formula; symmetry; method; mean distance from the W site to its 6 nearest neighbours [Å]
Ti2TaWC4; P2/m; DFT (PBEsol); 2.171
WP4; No. 12; DFT (r2SCAN); 2.425